First-principles data

Formula & Space group & Functional & Theoretical least direct gap [eV] \\
\hline
LiMg$_{2}$InSe$_{4}$ & Pmn2$_{1}$ & HSE & 3.11 \\